First-principles data

DFT (r2SCAN) predicts that orthorhombic HfTi₂Au₂NiAl₃ (space group Amm2) has an E_form of -0.59 eV/atom.
DFT-LDA gives tetragonal IrCuZnAl (space group I4̄m2) (lattice parameters set to IrCuZnGa values) an average DOS within approximately ±0.2 eV of the Fermi level of 0.297 states/eV per atom and an average electron speed at the Fermi level of 7.301 10⁵ m/s.
DFT-LDA predicts that trigonal CoPdAg₂In (space group P3m1) has an average DOS within approximately ±0.2 eV of the Fermi level of 1.328 states/eV per atom, an electron spin polarization in an energy window around E_F of -70.55 % and a highest spin moment of any atom of 1.692 μB.
DFT (r2SCAN) predicts that Cu2ZnSnSeTe3 (space group Cm) (+1% biaxial strain in the (001) plane) has an average DOS within approximately ±0.2 eV of the Fermi level of 0.055 states/eV per atom, a ΔE vs. the undeformed cell of 1.109 meV/atom and a ⟨σ_∥⟩ (tension positive) of 0.642 GPa.